DFT results

SiIn (Pm-3m) by PET-MAD-S 1.6 (machine-learned potential) → volume 20.7 A^3/atom